Within r²SCAN+rVV10, Cu3PSe4 (Pmn21) is found to have a bulk modulus of 76 GPa.
Within r2SCAN, a (310)-oriented rutile tin dioxide surface is found to have a surface energy of 1.64 J/m2.
Within r2SCAN, a (001)-oriented Hf₂Ta₂C₃ surface (C2/m, #12) is found to have a surface energy of 2.52 J/m2.
K₃LaTe₂O₉ (P6₃/mmc, #194) was studied in HSE06, where its calculated band gap equals 4.75 eV.